Computed values

A (11-20) slab of AlInSc (around 14 angstroms thick, outermost aluminum swapped out for cadmium) was studied in r2SCAN meta-GGA, where its work function Φ equals 4.40 eV.
Within r2SCAN meta-GGA, Be3Zn3SiGe5As12 in C2 is found to have a formation energy from the elements of -0.24 eV atom⁻¹.
Within DFT (PBEsol), a monoclinic ordered Cs$_{0.4}$Li$_{0.6}$I(010) slab in #12 (9.3 Å slab) is found to have an E$_{vac}$ − E$_{CBM}$ of 1.90 eV.
Se-site Br in cubic Bi$_{2}$Pt$_{3}$Se$_{2}$ in #199 (site fraction 1/8) was studied in HISS, where its density of electronic states g(E) within roughly 0.4 eV on either side of the Fermi level equals 0.180 states/eV per atom.